{"formula": "tetragonal Mg₂PCl", "sg": "I4̄2d", "xc": "r2SCAN", "theoretical density [g/cc]": 1.92, "E_hull (compound itself excluded from the hull) [meV/atom]": 196, "E_coh [eV per atom]": 3.16}
{"formula": "orthorhombic CsCuF₄", "sg": "Cmc2₁", "xc": "r2SCAN+rVV10", "theoretical density [g/cc]": 3.94, "E_hull (compound itself excluded from the hull) [meV/atom]": 90, "E_coh [eV per atom]": 3.54}
{"formula": "Li3AsO4", "sg": "Pmn21", "xc": "r2SCAN+rVV10", "theoretical density [g/cc]": 3.24, "E_hull (compound itself excluded from the hull) [meV/atom]": -146, "E_coh [eV per atom]": 4.53, "expt.": "density 3.07 g/cm³ (orthorhombic, 288 K)"}
{"formula": "TiWCrCo3SnGe2", "sg": "Pmn21", "xc": "r2SCAN", "theoretical density [g/cc]": 8.82, "E_coh [eV per atom]": 4.74, "DOS at EF [per eV per atom]": 0.349}
{"formula": "cubic La₄Sb₅", "sg": "P4̄3m", "case": "no spin", "xc": "r2SCAN", "theoretical density [g/cc]": 6.11, "E_coh [eV per atom]": 4.22, "DOS at EF [per eV per atom]": 0.751}
{"formula": "Ba2Mg4Mn2Rh3Pd4", "sg": "R-3m", "xc": "r2SCAN+rVV10", "theoretical density [g/cc]": 6.59, "E_coh [eV per atom]": 4.09, "DOS at EF [per eV per atom]": 0.422}
{"formula": "tetragonal CsCuMgAl₄Ge₄S₁₂", "sg": "I4̄", "xc": "r2SCAN+rVV10", "theoretical density [g/cc]": 3.17, "E_coh [eV per atom]": 4.20}
{"formula": "rhombohedral Mg₄Al₁₁O₂₀", "sg": "R3̄m", "xc": "r2SCAN", "theoretical density [g/cc]": 3.59, "E_hull (compound itself excluded from the hull) [meV/atom]": 57, "E_coh [eV per atom]": 6.12}
{"formula": "NiOs15As32", "sg": "C2/m", "xc": "r2SCAN", "theoretical density [g/cc]": 10.79, "E_hull (compound itself excluded from the hull) [meV/atom]": 5, "E_coh [eV per atom]": 4.82}
{"formula": "trigonal GaHfO₃", "sg": "P3̄1m", "xc": "r2SCAN", "theoretical density [g/cc]": 6.54, "E_hull (compound itself excluded from the hull) [meV/atom]": 147, "E_coh [eV per atom]": 6.39}
{"formula": "rhombohedral Ti₁₇S₂₀", "sg": "R3m", "xc": "r2SCAN", "theoretical density [g/cc]": 4.08, "E_hull (compound itself excluded from the hull) [meV/atom]": 45, "E_coh [eV per atom]": 5.36, "DOS at EF [per eV per atom]": 0.42}
{"formula": "Zn16PbSn7Si8P32", "sg": "I-4", "xc": "r2SCANh", "theoretical density [g/cc]": 4.13}
{"formula": "PaOBr3", "sg": "C2/m", "xc": "r2SCAN+rVV10", "theoretical density [g/cc]": 5.62, "E_hull (compound itself excluded from the hull) [meV/atom]": -34, "E_coh [eV per atom]": 5.10}
{"formula": "RbHfON", "sg": "Pbca", "xc": "r2SCAN+rVV10", "theoretical density [g/cc]": 6.19, "E_hull (compound itself excluded from the hull) [meV/atom]": 176, "E_coh [eV per atom]": 5.85}
{"formula": "orthorhombic CaGaSiN₃", "sg": "Pmc2₁", "xc": "r2SCAN", "theoretical density [g/cc]": 4.13, "E_coh [eV per atom]": 5.16}
{"formula": "monoclinic Sc₂Zr₂C₃", "sg": "C2/m", "xc": "r2SCAN", "theoretical density [g/cc]": 4.88, "E_hull (compound itself excluded from the hull) [meV/atom]": 24, "E_coh [eV per atom]": 6.84, "DOS at EF [per eV per atom]": 0.33}
{"formula": "hexagonal Ba₁₀V₆O₂₅", "sg": "P6̄", "xc": "r2SCAN+rVV10", "theoretical density [g/cc]": 4.69, "E_hull (compound itself excluded from the hull) [meV/atom]": 39, "E_coh [eV per atom]": 6.13}
{"formula": "trigonal CaCdF₄", "sg": "P3̄m1", "xc": "r2SCAN", "theoretical density [g/cc]": 4.79, "E_hull (compound itself excluded from the hull) [meV/atom]": 1, "E_coh [eV per atom]": 4.46}
{"formula": "monoclinic W₂ReSi₆", "sg": "C2/m", "xc": "r2SCAN", "theoretical density [g/cc]": 10.04, "E_hull (compound itself excluded from the hull) [meV/atom]": 54, "E_coh [eV per atom]": 6.00, "DOS at EF [per eV per atom]": 0.23}
{"formula": "monoclinic Ca₄SnSe₄S", "sg": "C2/m", "xc": "r2SCAN", "theoretical density [g/cc]": 4.01, "E_hull (compound itself excluded from the hull) [meV/atom]": 38, "E_coh [eV per atom]": 4.41}
{"formula": "Al6Ge5", "sg": "R-3c", "xc": "r2SCAN", "theoretical density [g/cc]": 3.95, "E_coh [eV per atom]": 3.68}
{"formula": "rhombohedral GaAsO₃", "sg": "R3̄", "xc": "r2SCAN+rVV10", "theoretical density [g/cc]": 4.90, "E_hull (compound itself excluded from the hull) [meV/atom]": 28, "E_coh [eV per atom]": 4.62}
{"formula": "LiCa7Mg16F48", "sg": "P1", "xc": "r2SCAN0", "theoretical density [g/cc]": 2.88, "E_hull (compound itself excluded from the hull) [meV/atom]": 60}
{"formula": "rhombohedral tungsten diboride", "sg": "R3̄m", "xc": "r2SCAN", "theoretical density [g/cc]": 12.18, "E_hull (compound itself excluded from the hull) [meV/atom]": 15, "E_coh [eV per atom]": 7.12, "DOS at EF [per eV per atom]": 0.20, "expt.": "WB2 (phase not stated): density 13 g/cm³"}
{"formula": "monoclinic Ba₁₁As₄Se₅", "sg": "Cc", "xc": "r2SCAN", "theoretical density [g/cc]": 5.02, "E_coh [eV per atom]": 4.15}
{"formula": "monoclinic Tl₂InCr₂NbSe₈", "sg": "C2/m", "xc": "r2SCAN", "theoretical density [g/cc]": 5.83, "E_coh [eV per atom]": 3.60}
{"formula": "vanadium dioxide(B)", "sg": "C2/m", "xc": "r2SCAN", "theoretical density [g/cc]": 4.07, "E_hull (compound itself excluded from the hull) [meV/atom]": -12, "E_coh [eV per atom]": 6.09, "expt.": "density 4.05 g/cm³ (VO2(B)); VO2 (P21/c): cohesive energy 5.96 eV per atom (heats of formation)"}
{"formula": "monoclinic CsTi₂W₈Si₂₀N₄₀", "sg": "Pm", "xc": "r2SCAN", "theoretical density [g/cc]": 4.95, "E_hull (compound itself excluded from the hull) [meV/atom]": 24, "DOS at EF [per eV per atom]": 0.07}
{"formula": "monoclinic Mg₃HgB₆O₁₃", "sg": "Cm", "xc": "r2SCAN", "theoretical density [g/cc]": 4.19, "E_hull (compound itself excluded from the hull) [meV/atom]": 29, "E_coh [eV per atom]": 5.99}
{"formula": "rhombohedral YHfPt₆", "sg": "R3̄m", "xc": "r2SCAN", "theoretical density [g/cc]": 17.98, "E_hull (compound itself excluded from the hull) [meV/atom]": 1, "E_coh [eV per atom]": 6.69, "DOS at EF [per eV per atom]": 0.42}
{"formula": "monoclinic silica", "sg": "C2/m", "xc": "r2SCAN", "theoretical density [g/cc]": 1.68, "E_hull (compound itself excluded from the hull) [meV/atom]": 20, "E_coh [eV per atom]": 6.45, "expt.": "SiO2 (amorphous, fused quartz glass): density 2.2 g/cm³ (293 K); SiO2 (α-quartz, P3121): cohesive energy 1857 kJ/mol (298 K, atomisation enthalpy at 25 °C)"}
{"formula": "orthorhombic CsBa₂CaGe₄", "sg": "Pmmn", "xc": "r2SCAN", "theoretical density [g/cc]": 4.72, "E_hull (compound itself excluded from the hull) [meV/atom]": 64, "E_coh [eV per atom]": 3.36, "DOS at EF [per eV per atom]": 0.40}